Computed values

| Formula | Space group | System | Theory | Remark | Result |
|---|---|---|---|---|---|
| Si$_{0.5}$Ge$_{0.5}$(100) with Si–OH and Ge–H on every dimer, alternating sides along the dimer row | - | C atom (in C2H6In; bonded to 3 H and In; one of 2 alike) of reacted InMe3 (split into C2H6In (on Ge and O) and CH3 (on Si)), adsorption density 0.82 nm⁻² | PBEsol ΔSCF on r2SCAN+rVV10 geometries | not checked against measurements; one random arrangement of the alloy; other products may be lower | C 1s core-level shift (CLS) referenced to C with 3 H and one In as bonded neighbors in the free TMIn molecule -1.47 eV |
| 2×1-reconstructed Si(100) slab with both atoms of every dimer singly F-terminated | - | C atom (in C5H5N; bonded to H and 2 C; one of 3 alike) of reacted pyridine (inserted into a surface Si-Si bond), adsorption density 0.85 nm⁻² | PBEsol ΔSCF on r2SCAN+rVV10 geometries | not checked against measurements; other products may be lower | core-level C 1s binding-energy shift (relative to C bonded to H and 2 C in gaseous pyridine, 1.39 and 1.39 Å from its heavy neighbours) -0.91 eV |
| (111) surface of TiN with a full oxygen overlayer where the next nitrogen layer would lie and hydrogen on every third oxygen atom | - | C atom (in C6H19N2Si, which has no bond to the surface; bonded to 3 H and Si; C-Si 1.84 Å) of reacted SiMe2(NMe2)2 (turned into C6H19N2Si (with H from the slab, with no bond to the surface)), adsorption density 1.08 nm⁻² | r2SCAN ΔSCF on r2SCAN+rVV10 geometries | not checked against measurements; an idealized termination; other products may be lower; the hole is probably overscreened in this small cell; a charge-transfer final state, so the main line may lie higher | C 1s core-electron binding energy shift (ΔCEBE) from C attached to 3 H and one Si in an isolated SiMe2(NMe2)2 molecule after adding the work function of the surface without adsorbate -0.18 eV; final-state (screening) part of the C 1s shift (relative to C bonded to 3 H and Si in gaseous SiMe2(NMe2)2, after adding the adsorbate-free surface's work function) -1.48 eV |
| amorphous HfO$_{2}$ surface with OH at an areal density of 6.7 nm⁻² | - | C atom (bonded to H, N and 2 C; one of 2 alike) of intact adsorbed SiH3(NiPr2), adsorption density 0.84 nm⁻² | HSE06 ΔSCF on r2SCAN+rVV10 geometries | not checked against measurements; one small patch, and a learned potential made the glass | core-level C 1s binding-energy shift (relative to C bonded to H, N and 2 C in gaseous SiH3(NiPr2)) -0.83 eV |
| dried a-SiO$_{2}$ with strained, exposed Si atoms and 1.4 free OH groups per nm² | - | C atom (in C6H10; bonded to 2 H and 2 C; one of 2 alike) of reacted 3-hexyne (inserted into a surface Si-O bond), adsorption density 0.69 nm⁻² | r2SCAN ΔSCF on r2SCAN+rVV10 geometries | not checked against measurements; one small patch, and a learned potential made the glass; the surface is metastable, as it has a lower form; other products may be lower | core-level C 1s binding-energy shift (relative to C bonded to 2 H and 2 C in gaseous hexyne) -0.68 eV; initial-state part of the C 1s shift (relative to C bonded to 2 H and 2 C in gaseous hexyne) 0.31 eV; final-state (screening) part of the C 1s shift (relative to C bonded to 2 H and 2 C in gaseous hexyne) -0.99 eV |
| bare (010) surface of NiSi (space group Pnma, b < a and b < c) | - | C atom (bonded to 3 H and C; one of 2 alike) of intact adsorbed iPrOH, adsorption density 0.89 nm⁻² | RPBE ΔSCF on r2SCAN+rVV10 geometries | not checked against measurements; the thin slab distorts; the surface is metastable, as it has a lower form; the hole is probably overscreened in this small cell | core-level C 1s binding-energy shift (relative to C bonded to 3 H and C in gaseous iPrOH, after adding the adsorbate-free surface's work function) -0.45 eV |
| bare Mo(110) | - | C atom (in C5H5; bonded to H and 2 C, and to 2 Mo of the surface; one of 4 alike) of the adsorbed product of the step RuCp2 → Ru(C5H5)* + C5H5*, coverage 0.89 per nm² | RPBE ΔSCF on r2SCAN+rVV10 geometries | not checked against measurements; the product may have lower forms | C 1s core-level shift (CLS) referenced to C with one H, 2 C and one Ru as neighbors in the free ruthenocene molecule, with the adsorbate-free substrate's work function added -1.30 eV |
| bare NiAl(110) | - | C atom (bonded to 3 H and S) of intact adsorbed MeSH, coverage 1.08 per nm² | RPBE ΔSCF on r2SCAN+rVV10 geometries | not checked against measurements | core-level C 1s binding-energy shift (relative to C bonded to 3 H and S in gaseous MeSH, after adding the adsorbate-free surface's work function) -1.69 eV |
| pristine RuAl (110) facet | - | C atom (bonded to O and Cr; one of 2 alike) of intact adsorbed Cr(CO)6, adsorption density 1.00 nm⁻² | r2SCAN ΔSCF on r2SCAN+rVV10 geometries | not checked against measurements; at best metastable, as a reacted form is lower | XPS chemical shift of C 1s vs. C bonded to O and Cr in the free Cr(CO)$_{6}$ molecule, corrected by adding the adsorbate-free surface's work function -3.20 eV; initial-state part of the C 1s shift (relative to C bonded to O and Cr in gaseous Cr(CO)6, after adding the adsorbate-free surface's work function) -0.67 eV; final-state (screening) part of the C 1s shift (relative to C bonded to O and Cr in gaseous Cr(CO)6, after adding the adsorbate-free surface's work function) -2.53 eV |
| clean α-Al$_{2}$O$_{3}$(0001) slab | - | C atom (in C2H5Al; bonded to 2 H, C and Al) of reacted AlEt3 (split into C2H5Al (on O) and 2 × C2H5 (on Al)), adsorption density 0.73 nm⁻² | PBEsol ΔSCF on r2SCAN+rVV10 geometries | not checked against measurements; other products may be lower | C 1s chemical shift referenced to C attached to 2 H, C and Al in triethylaluminum (TEA) vapor -1.22 eV |
| amorphous Si$_{3}$N$_{4}$ (NH$_{2}$: 4.3 nm⁻², NH: 4.3 nm⁻²) | - | C atom (bonded to H, 2 C and Zr; one of 5 alike) of intact adsorbed ZrCp(NMe2)3, adsorption density 0.86 nm⁻² | PBEsol ΔSCF on r2SCAN+rVV10 geometries | not checked against measurements; one small patch, and a learned potential made the glass; the surface is metastable, as it has a lower form; partly dissociated, with a bond stretched by over 18%; a bond of the surface opens | core-level C 1s binding-energy shift (relative to C bonded to H, 2 C and Zr in gaseous ZrCp(NMe2)3) -0.36 eV |
| clean Ir(111) surface | - | C atom (bonded to 2 H and O, and to Ir of the surface) of intact adsorbed HCHO, adsorption density 0.98 nm⁻² | r2SCAN ΔSCF on r2SCAN+rVV10 geometries | not checked against measurements; at best metastable, as a reacted form is lower | C 1s core-electron binding energy shift (ΔCEBE) relative to C attached to 2 H and O in an isolated HCHO molecule, once the adsorbate-free surface's work function is added -4.76 eV; initial-state part of the C 1s shift (relative to C bonded to 2 H and O in gaseous HCHO, after adding the adsorbate-free surface's work function) -0.28 eV; final-state (screening) part of the C 1s shift (relative to C bonded to 2 H and O in gaseous HCHO, after adding the adsorbate-free surface's work function) -4.48 eV |
| H_fcc/Ru(0001) at θ_H = 1 | - | C atom (in C4HF6; bonded to H and 2 C, and to Ru of the surface) of reacted hexafluorobutadiene (turned into C4HF6 (with H from the slab, on Ru)), adsorption density 0.99 nm⁻² | PBEsol ΔSCF on r2SCAN+rVV10 geometries | not checked against measurements; other products may be lower | core-level C 1s binding-energy shift (relative to C bonded to 2 C and F in gaseous C4F6, after adding the adsorbate-free surface's work function) -4.80 eV |
| clean Rh(111) surface | - | C atom (in C2H6Al; bonded to 3 H and Al, and to Rh of the surface) of reacted AlHMe2 (split into C2H6Al (on Rh) and H (on Rh)), adsorption density 1.01 nm⁻² | PBEsol ΔSCF on r2SCAN+rVV10 geometries | not checked against measurements; other products may be lower | core-level C 1s binding-energy shift (relative to C bonded to 3 H and Al in gaseous AlHMe2, after adding the adsorbate-free surface's work function) -0.95 eV |
| amorphous InGaZnO$_{4}$ surface with OH at an areal density of 6.9 nm⁻² | - | C atom (bonded to 2 H, C and S) of intact adsorbed EtSH, adsorption density 0.86 nm⁻² | HSE06 ΔSCF on r2SCAN+rVV10 geometries | not checked against measurements; one small patch, and a learned potential made the glass; the surface is metastable, as it has a lower form | core-level C 1s binding-energy shift (relative to C bonded to 2 H, C and S in gaseous EtSH) -0.67 eV |
| bare (100)-oriented germanium surface with asymmetric dimers in a primitive (2×2) pattern | - | C atom (in C6H18HfN3; bonded to 3 H and N; one of 6 alike) of the adsorbed product of the step Hf(NMe2)4 → Hf(NMe2)3* + NMe2*, adsorption density 0.78 nm⁻² | HSE06 ΔSCF on r2SCAN+rVV10 geometries | not checked against measurements; the product may have lower forms | C 1s core-level shift with respect to C bound to 3 H and N in gas-phase Hf(NMe2)4 -0.38 eV |
| clean Cu(111) surface | - | C atom (bonded to 2 H and 2 C) of intact adsorbed Si(nPr)(OMe)3, adsorption density 0.67 nm⁻² | PBEsol ΔSCF on r2SCAN+rVV10 geometries | not checked against measurements | core-level C 1s binding-energy shift (relative to C bonded to 2 H and 2 C in gaseous Si(nPr)(OMe)3, after adding the adsorbate-free surface's work function) -0.83 eV |
| C | Fd$\bar{3}$m | substitutional oxygen atom adjacent to a substitutional nitrogen atom, charge -1, atom: C with 1 O at 1.37 Å and 3 C at 1.51 to 1.58 Å, 1.4 Å from the defect | r2SCAN ΔSCF | such values missed their lab check | C 1s binding energy shift with respect to the pristine bulk 0.51 eV; initial-state contribution to the C 1s core-level shift relative to the perfect crystal 0.45 eV; final-state contribution to the C 1s core-level shift relative to the perfect crystal 0.06 eV |
| hydroxylated (0001) surface of wurtzite ZnO with 5.6 bridging OH groups per nm² | - | C atom (in C5H7O2; bonded to O and 2 C; one of 2 alike) of reacted acetylacetone (enol) (split into C5H7O2 (on Zn) and H (on O)), adsorption density 0.92 nm⁻² | r2SCAN ΔSCF on r2SCAN+rVV10 geometries | not checked against measurements; the slab has an unscreened polarization field; other products may be lower; less sure, as electrons probably drifted into a level that the hole pulls down | C 1s XPS chemical shift with respect to the C atom of gaseous acetylacetone that is bonded to O and 2 C and lies 1.25, 1.43 and 1.50 Å from its non-hydrogen neighbours -2.44 eV; final-state (screening) part of the C 1s shift (relative to C bonded to O and 2 C in gaseous Hacac, 1.25, 1.43 and 1.50 Å from its heavy neighbours) -1.69 eV |
| GaN(10-10), with one NH2 on each top Ga and one H on each top N | - | C atom (in C3H9Si; bonded to 3 H and Si; one of 3 alike) of the adsorbed product of the step N-H* + SiMe3(NMe2) → N-SiMe3* + HNMe2, coverage 1.01 per nm² | PBEsol ΔSCF on r2SCAN+rVV10 geometries | not checked against measurements; the product may have lower forms | shift in carbon 1s binding energy from its value for C bonded to 3 H and one Si in N,N-dimethyltrimethylsilylamine vapour -1.50 eV |
| N$_{2}$OSi$_{2}$ | Cmc2$_{1}$ | oxygen-site vacancy adjacent to a carbon-for-nitrogen substitution, charge +1, atom: C with 3 Si at 1.67 to 1.77 Å, part of the defect | HSE06 ΔSCF on r2SCAN geometries | such values missed their lab check | C 1s XPS chemical shift vs. C on the N site (q = -1) 2.10 eV |